DFT results

triclinic C12H14Cl4N2Pt in P-1 by r2SCAN+rVV10 -> cohesive energy with SOC 4.63 eV/atom
orthorhombic VCrB in Cmcm by DFT-r2SCAN -> imaginary part of the dielectric constant due to interband transitions at 3 eV 23, imaginary part of the dielectric constant due to interband transitions at 5 eV 11
trigonal Sr3TeS2 in P-3m1 by r2SCAN+rVV10 -> hole eff. mass (ab plane) 0.75 m₀, hole mass parallel to the c-axis 4.6 m₀
tetragonal Y2MgRu5Si2 in P4/mbm by DFT-r2SCAN -> unscreened plasma frequency 3.22 eV, vF,rms 2.75 ×10⁵ m/s, λ × ρ0 15.1 ×10⁻¹⁶ Ω m², lowest free-carrier plasma energy 2.56 eV, max. plasma freq. 4.24 eV, ρ0λ along the best axis 9.65 ×10⁻¹⁶ Ω m²
monoclinic HfF4 by DFT-r2SCAN -> number of electrons in occupied 5d states per Hf atom 1.4, occupied Hf 5d band center relative to the valence band maximum -3.46 eV, number of electrons in occupied 2p states per F atom 5.6, occupied F 2p band center relative to the valence band maximum -1.99 eV
TiMo2 in Fmmm by DFT-r2SCAN -> small-sphere absorption in water over the 400–700 nm range 11 μm²/μm³, small-sphere absorption in water over the 700–1350 nm range 3.9 μm²/μm³
monoclinic MgSn3Br2Cl6 in C2/m by r2SCAN+rVV10 shifted to the HSE06 gap -> principal refractive index at 589 nm (axis inclined 38° to c) 2.18, nb(589 nm) 2.22, RI at 589 nm (vibration direction 35° from a) 2.42
tetragonal ordered Zr0.2Ti0.8Mn in P4/mmm by DFT-r2SCAN -> small-sphere absorption in water over the 400–700 nm range 14 μm²/μm³, small-sphere absorption in water over the 700–1350 nm range 6.4 μm²/μm³
C6H6NO8PrS in P-1 by r2SCAN+rVV10 -> density-of-states mass of conduction electrons 8.8 m₀, conduction-band effective DOS at 300 K 6.6e+20 cm⁻³, energy difference between the first and second conduction bands 0.07 eV, effective mass (holes) 15 m₀, density of states effective mass of holes 12 m₀, effective density of states in the valence band at 300 K 1e+21 cm⁻³
orthorhombic Zr4AgAuC2 in Amm2 by DFT-r2SCAN (remark: metallic, and in good metals electrons carry most of the heat) -> bulk/shear modulus ratio 2.47, longitudinal sound velocity 5.23 km/s, S-wave velocity VS 2.68 km/s, mean sound speed 3.00 km/s, Debye temperature (ΘD) 349 K, minimum phonon thermal conductivity 0.90 W/m·K
orthorhombic Ba5Pb2I2 in Cmce by r2SCAN+rVV10 -> E_form -1.17 eV/atom
rhombohedral ScZr2Rh4Zn in R-3m by DFT-r2SCAN -> E_form -0.89 eV/atom
monoclinic GdTiO3Cl in C2/m by DFT-r2SCAN -> me* along b 2.4 m₀, electron effective mass along the a axis 27 m₀
hexagonal Nb2V3Rh in P6_3/mmc by DFT-r2SCAN -> number of electrons in occupied 4d states per Nb atom 4.2, band center ε_4d − EF of occupied Nb states -1.99 eV, number of electrons in occupied 3d states per V atom 3.9, band center ε_3d − EF of occupied V states -1.66 eV, number of electrons in occupied 4d states per Rh atom 8.1, band center ε_4d − EF of occupied Rh states -3.63 eV
monoclinic La3Mg7Cu4 in C2/m by DFT-r2SCAN -> CIELAB lightness L* 85, CIELAB a* -2, yellowness (b*) 6, chroma C* 7
tetragonal LaCo2GeP in I4mm by DFT-r2SCAN -> spectral reflectance R(λ) at 450 nm 43 %, spectral reflectance R(λ) at 550 nm 38 %, spectral reflectance R(λ) at 633 nm 45 %, spectral reflectance R(λ) at 650 nm 46 %
scheelite ZrGeO4 by DFT-r2SCAN -> electric field gradient Vzz at Zr 1.23 ×10²¹ V/m², asymmetry parameter η of the Zr EFG tensor 0.00, magnitude of e²qQ/h at the Zr site 5.22 MHz, highest-frequency Zr NQR line 1.57 MHz, electric field gradient Vzz at Ge 8.02 ×10²¹ V/m², asymmetry parameter η of the Ge EFG tensor 0.00
orthorhombic PtHI in Ama2 by r2SCAN+rVV10 -> ΔE(VB1–VB2) 0.27 eV
tetragonal LaCu4In8 in I4/mmm by DFT-r2SCAN -> number of electrons in occupied 5s states per In atom 1.1, band center ε_5s − EF of occupied In states -5.89 eV, number of electrons in occupied 5p states per In atom 2.2, band center ε_5p − EF of occupied In states -3.82 eV
triclinic Fe2Co13 in P-1 by DFT-r2SCAN -> (ρλ)_max (worst transport axis) 8.52 ×10⁻¹⁶ Ω m², spin polarisation of the current 68 %
orthorhombic WIr3 in Pmmn by DFT-r2SCAN -> W 5d projected DOS at the Fermi level (states/eV per W atom) 0.27, Ir 5d projected DOS at the Fermi level (states/eV per Ir atom) 0.56
monoclinic Ba2Ta2S7 in C2/m by r2SCAN+rVV10 -> average volume of barium atoms by Bader partitioning 29.4 Å3, average volume of tantalum atoms by Bader partitioning 14.9 Å3, average volume of sulfur atoms by Bader partitioning 36.7 Å3
orthorhombic Sc2NiPdGa4 in Amm2 by DFT-r2SCAN -> CIELAB lightness L* 77, CIELAB a* 0.00, yellowness (b*) 3, chroma C* 3
monoclinic Sc2Hf2N3 in C2/m by DFT-r2SCAN -> DOS(EF) 0.33 per eV per atom